{"formula": "RuIrO4", "sg": "Cmmm", "xc": "OFR2", "mean atomic volume [Å^3/atom]": 10.5}
{"formula": "chalcopyrite LiGaSe2", "xc": "PET-MAD-S 1.6+D3(BJ) (machine-learned potential)", "frequency of the lowest Γ-point optical mode (negative values denote imaginary frequencies) [cm^-1]": 72.54}
{"formula": "Fe2InN", "sg": "P63/mmc", "xc": "DFT-PBEsol", "ρ [g/cm3]": 8.598, "mean nearest-neighbor separation [angstrom]": 2.134, "lattice parameter a [angstrom]": 2.951, "cell length c [angstrom]": 12.32, "average of the 3 shortest interatomic distances from the Fe site [angstrom]": 1.918}
{"formula": "Tl2CuCl2Br2", "sg": "I4/mmm", "xc": "DFT-PBEsol", "mean atomic volume [Å^3/atom]": 26.0}
{"formula": "LaSH", "sg": "P-6m2", "case": "at p = 9 GPa", "xc": "DFT-HSE06", "mean atomic volume [Å^3/atom]": 16.6}
{"formula": "Y2TaNbSi2", "sg": "P-4m2", "xc": "HSE03", "calculated band-gap energy [eV]": 0.00}
{"formula": "InNbH5", "sg": "Imma", "xc": "PBEsol+DMFT", "calculated band-gap energy [eV]": 0.00}
{"formula": "LiO2", "sg": "Pa-3", "case": "at p = 10 GPa", "xc": "DFT (LDA)", "calculated band-gap energy [eV]": 0.00}